{"formula": "dissociation of adsorbed SiBr3I into SiBr3* and I* on Si-terminated t-WSi2(112) (tetragonal)", "xc": "harmonic transition-state theory on optB88-vdW//rev-vdW-DF2", "remark": "the same calculation in rev-vdW-DF2 missed its lab check on barriers; an adsorbate has partly split", "base-10 logarithm of the forward reaction rate constant in s⁻¹ at 200 °C": 8.8, "base-10 logarithm of the forward reaction rate constant in s⁻¹ at 300 °C": 9.4, "base-10 logarithm of the forward reaction rate constant in s⁻¹ at 400 °C": 9.8}